DFT results

Task: estimate the r2SCAN with HSE06's shift result for a-As0.19Sb0.22Se0.59 (remark: a learned potential made the glass).
Answer: RI at 1550 nm 3.104

Q: What does r2SCAN with HSE06's shift give for a-Hf0.45Ti0.24Si0.23Al0.08O1.96 (remark: a learned potential made the glass)?
A: The theoretical Tauc gap energy ET is 4.54 eV and the RI at 633 nm is 1.975.

Q: What does r2SCAN give for a-La0.85Al0.15O1.5 (remark: a learned potential made the glass)?
A: The ε(0) is 25.2.

Q: What does r2SCAN give for amorphous Si13Te87 oxide (remark: a learned potential made the glass)?
A: The ε(0) is 20.5.

Task: estimate the r2SCAN result for amorphous As50Se50 (remark: a learned potential made the glass).
Answer: ε(0) 12.0

Q: What does r2SCAN with HSE06's shift give for a-Ge0.1Te0.51Se0.39 (remark: a learned potential made the glass)?
A: The RI at 1550 nm is 3.953.

Q: What does r2SCAN with HSE06's shift give for a-Ge0.28Sb0.24Te0.2Se0.28 (remark: a learned potential made the glass; this method failed a lab check: Tauc gap, between like materials)?
A: The theoretical Tauc gap energy ET is 0.648 eV.

Task: estimate the r2SCAN result for a-Ti0.5Hf0.33Al0.17O1.915 (remark: a learned potential made the glass).
Answer: ε(0) 23.5

Q: What does r2SCAN with HSE06's shift give for a-Si-H (42 at.% H, balance Si, mass density 1.881 g cm⁻³) (remark: a learned potential made the glass; this method failed a lab check: refractive index)?
A: The RI at 633 nm is 3.116.

Q: What does r2SCAN+rVV10 give for a-SiAlOxNy (Si:Al = 78:22, O:N = 45:55) (remark: a learned potential made the glass)?
A: The volumetric mass density is 2.879 g/cm3, the tensile modulus is 178 GPa, the avg. CN of cations is 4.05, the bond length (mean) is 1.736 Å and the per-atom formation energy is -1.88 eV/atom.

Q: What does r2SCAN with HSE06's shift give for a-La0.35Al0.34Sr0.31O1.345 (remark: a learned potential made the glass)?
A: The theoretical Tauc gap energy ET is 5.24 eV and the RI at 633 nm is 1.870.

Q: What does r2SCAN with HSE06's shift give for a-Al0.71Zr0.22Ti0.07O1.645 (remark: a learned potential made the glass)?
A: The theoretical Tauc gap energy ET is 4.67 eV and the RI at 633 nm is 1.855.